DFT results

| crystal | space group | method | result |
|---|---|---|---|
| Cs₂I₆NaY | No. 225 | r2SCAN+rVV10 shifted to the HSE06 gap | photon energy hν at the 10 per micron onset of direct absorption 4.52 eV; optical absorption coefficient for vertical transitions at a wavelength of 589 nm 0.00 per μm; ideal PCE at 0.5 μm absorber thickness (direct transitions only) 0.0 % |
| F₆GaIn₂Na | No. 225 | r2SCAN shifted to the HSE06 gap | photon energy hν at the 10 per micron onset of direct absorption 4.34 eV; optical absorption coefficient for vertical transitions at a wavelength of 589 nm 0.00 per μm; ideal PCE at 0.5 μm absorber thickness (direct transitions only) 0.0 % |
| Li6GeBr8 | Fm-3m | r2SCAN shifted to the HSE06 gap | photon energy hν at the 10 per micron onset of direct absorption 4.29 eV; optical absorption coefficient for vertical transitions at a wavelength of 589 nm 0.00 per μm; ideal PCE at 0.5 μm absorber thickness (direct transitions only) 0.0 % |
| AcCs₃F₇ | No. 8 | r2SCAN shifted to the HSE06 gap | photon energy hν at the 10 per micron onset of direct absorption 1.96 eV; ideal PCE at 0.5 μm absorber thickness (direct transitions only) 23.3 % |
| B1 ClNa | - | r2SCAN shifted to the HSE06 gap | photon energy hν at the 10 per micron onset of direct absorption 7.19 eV; optical absorption coefficient for vertical transitions at a wavelength of 589 nm 0.00 per μm; ideal PCE at 0.5 μm absorber thickness (direct transitions only) 0.0 % |
| FeH₆K₂Na | No. 15 | r2SCAN shifted to the HSE06 gap | photon energy hν at the 10 per micron onset of direct absorption 5.53 eV; optical absorption coefficient for vertical transitions at a wavelength of 589 nm 0.00 per μm; ideal PCE at 0.5 μm absorber thickness (direct transitions only) 1.5 % |
| K2NaYF6 | Fm-3m | r2SCAN shifted to the HSE06 gap | photon energy hν at the 10 per micron onset of direct absorption 9.61 eV; optical absorption coefficient for vertical transitions at a wavelength of 589 nm 0.00 per μm; ideal PCE at 0.5 μm absorber thickness (direct transitions only) 0.0 % |
| double perovskite Cl₆Cs₂NaTb | - | r2SCAN+rVV10 shifted to the HSE06 gap | photon energy hν at the 10 per micron onset of direct absorption 6.87 eV; optical absorption coefficient for vertical transitions at a wavelength of 589 nm 0.00 per μm; ideal PCE at 0.5 μm absorber thickness (direct transitions only) 0.0 % |
| H₆IrNaRb₂ | No. 225 | r2SCAN shifted to the HSE06 gap + SOC | photon energy hν at the 10 per micron onset of direct absorption 4.88 eV; optical absorption coefficient for vertical transitions at a wavelength of 589 nm 0.00 per μm; ideal PCE at 0.5 μm absorber thickness (direct transitions only) 0.1 % |
| I₈K₆Pb | No. 225 | r2SCAN+rVV10 shifted to the HSE06 gap | photon energy hν at the 10 per micron onset of direct absorption 4.41 eV; optical absorption coefficient for vertical transitions at a wavelength of 589 nm 0.00 per μm; ideal PCE at 0.5 μm absorber thickness (direct transitions only) 0.0 % |
| LiS₈Sc₅ | No. 216 | r2SCAN shifted to the HSE06 gap | photon energy hν at the 10 per micron onset of direct absorption 3.53 eV; optical absorption coefficient for vertical transitions at a wavelength of 589 nm 0.00 per μm; ideal PCE at 0.5 μm absorber thickness (direct transitions only) 3.2 % |
| C₃CsFeN₃ | No. 225 | r2SCAN shifted to the HSE06 gap | photon energy hν at the 10 per micron onset of direct absorption 6.36 eV; optical absorption coefficient for vertical transitions at a wavelength of 589 nm 0.00 per μm; ideal PCE at 0.5 μm absorber thickness (direct transitions only) 0.0 % |
| Na6MnBr6Cl2 | Fm-3m | r2SCAN+U+rVV10 shifted to the HSE06 gap | photon energy hν at the 10 per micron onset of direct absorption 5.89 eV; optical absorption coefficient for vertical transitions at a wavelength of 589 nm 0.00 per μm; ideal PCE at 0.5 μm absorber thickness (direct transitions only) 0.0 % |
| KLaO₆RaW | No. 216 | r2SCAN shifted to the HSE06 gap | photon energy hν at the 10 per micron onset of direct absorption 4.84 eV; optical absorption coefficient for vertical transitions at a wavelength of 589 nm 0.00 per μm; ideal PCE at 0.5 μm absorber thickness (direct transitions only) 0.0 % |
| Cs2AgGaF6 | Fm-3m | r2SCAN shifted to the HSE06 gap | photon energy hν at the 10 per micron onset of direct absorption 8.14 eV; optical absorption coefficient for vertical transitions at a wavelength of 589 nm 0.00 per μm; ideal PCE at 0.5 μm absorber thickness (direct transitions only) 0.0 % |
| Ca₂MoO₆Ti | No. 2 | r2SCAN+U shifted to the HSE06 gap | photon energy hν at the 10 per micron onset of direct absorption 1.57 eV; ideal PCE at 0.5 μm absorber thickness (direct transitions only) 29.8 % |
| F₆Fr₃Rh | No. 225 | r2SCAN shifted to the HSE06 gap | photon energy hν at the 10 per micron onset of direct absorption 7.73 eV; optical absorption coefficient for vertical transitions at a wavelength of 589 nm 0.00 per μm; ideal PCE at 0.5 μm absorber thickness (direct transitions only) 0.0 % |
| CaH₆IrK | No. 216 | r2SCAN shifted to the HSE06 gap + SOC | photon energy hν at the 10 per micron onset of direct absorption 5.48 eV; optical absorption coefficient for vertical transitions at a wavelength of 589 nm 0.00 per μm; ideal PCE at 0.5 μm absorber thickness (direct transitions only) 0.0 % |
| F₆LaRh | No. 225 | r2SCAN shifted to the HSE06 gap | photon energy hν at the 10 per micron onset of direct absorption 6.54 eV; optical absorption coefficient for vertical transitions at a wavelength of 589 nm 0.00 per μm; ideal PCE at 0.5 μm absorber thickness (direct transitions only) 0.0 % |
| LTA-type zeolite O₂Si | - | r2SCAN shifted to the HSE06 gap | photon energy hν at the 10 per micron onset of direct absorption 9.47 eV; optical absorption coefficient for vertical transitions at a wavelength of 589 nm 0.00 per μm; ideal PCE at 0.5 μm absorber thickness (direct transitions only) 0.0 % |
| AuBr₃Fr | No. 139 | r2SCAN+rVV10 shifted to the HSE06 gap | photon energy hν at the 10 per micron onset of direct absorption 0.94 eV; optical absorption coefficient for vertical transitions at a wavelength of 589 nm 38 per μm; ideal PCE at 0.5 μm absorber thickness (direct transitions only) 26.8 % |
| Br₁₂CaCd₃Cs₄ | No. 229 | r2SCAN+rVV10 shifted to the HSE06 gap | photon energy hν at the 10 per micron onset of direct absorption 4.41 eV; optical absorption coefficient for vertical transitions at a wavelength of 589 nm 0.00 per μm; ideal PCE at 0.5 μm absorber thickness (direct transitions only) 1.7 % |
| ordered Rb₀.₂₅Li₀.₇₅TaO₃ | No. 204 | r2SCAN shifted to the HSE06 gap | photon energy hν at the 10 per micron onset of direct absorption 4.64 eV; optical absorption coefficient for vertical transitions at a wavelength of 589 nm 0.00 per μm; ideal PCE at 0.5 μm absorber thickness (direct transitions only) 0.0 % |
| F₆LaSc | No. 225 | r2SCAN shifted to the HSE06 gap | photon energy hν at the 10 per micron onset of direct absorption 9.63 eV; optical absorption coefficient for vertical transitions at a wavelength of 589 nm 0.00 per μm; ideal PCE at 0.5 μm absorber thickness (direct transitions only) 0.0 % |